Compound; Case; Theory; Remark; Result
Mo(CH₂CHCHCH₂)₂(CH₂CHCCH₂)(ads) → Mo(CH₂CHCHCH₂)₂(ads) + CH₂CHCCH₂(ads) on Mo(110); -; optB88-vdW//rev-vdW-DF2; "the same calculation in rev-vdW-DF2 missed its lab check; only an estimate, as no saddle converged; further bonds break past the saddle"; activation barrier from the adsorbed reactant 0.45 eV
the reaction NH3* → NH2* + H* on Ru(0001) precovered with 2.0 tmm per nm²; 1.02 nm² cell, tmm: trimethylenemethane; RPBE//rev-vdW-DF2; -; "activation barrier from the adsorbed reactant 1.27 eV; reverse activation barrier from the separately adsorbed products 1.44 eV; energy of the transition state less that on the clean surface, both relative to the gas 0.23 eV"